[isotropic Eliashberg theory in PBEsol] ZrNbN (space group P4/nmm): isotropic Migdal–Eliashberg critical temperature = 5.8 K
[r2SCAN meta-GGA] Mg₂Ta₂V₂O₉ (space group P3̄c1): largest atom-resolved magnetic moment = 2.00 Bohr magnetons, spontaneous magnetization = 0.00 T, ferromagnetic stabilization energy relative to the lowest competing magnetic order = -59 meV per magnetic atom
[r²SCAN+U] monoclinic FeNbO4 (space group P2/c): net magnetization = 0.00 μ_B/atom
[r2SCAN meta-GGA] Mg₃Ta₃W₂Au₄ (space group P4mm): ΔEf = -0.35 eV atom⁻¹
[r²SCAN+U] MgNiO₂ (space group R3̄m), temperature: 300: 4-phonon to total scattering rate ratio τ_4ph⁻¹/τ_tot⁻¹ for heat-carrying modes (phonon BTE, r2SCAN+U, 300 K) = 6.0 %, Λ50 (r2SCAN+U phonon BTE, 300 K) = 47.1 nm, Δκ_lat/κ_lat on full isotopic enrichment of every element (r2SCAN+U, 300 K) = 6.1 %
[r²SCAN with the gap of HSE06, with independent particles] CaIn2SnN4 (space group Pmn21), gap: HSE06, wavelength: 193, period: 100, width: 30, height: 150: real part of the film's complex refractive index at 193 nm = 2.27, film extinction coefficient at 193 nm = 1.18
[HSE06 hybrid DFT] Ba₂H₃I (space group P3̄m1): theoretical E_gap = 3.15 eV
[r²SCAN+D4, with independent particles] Li₂LuCu₂Te₄ (space group C2/m): film extinction coefficient at 248 nm = 1.84, real part of the film's complex refractive index at 248 nm = 2.65